Computed values

α-cristobalite SiO2(101) surface with 4.9 single silanol groups per nm², band of the Si-O stretch of OH bonded to Hf and Si (one mode per cell) at the reacting site after the step O-HfBr3* + H → O-HfBr2* + HBr (earlier: HfBr4 binds at O-H and loses Br as HBr), lateral cell size 1.6 nm² by rev-vdW-DF2 (remark: the product may have lower forms) => average length of the stretching bonds 1.695 Å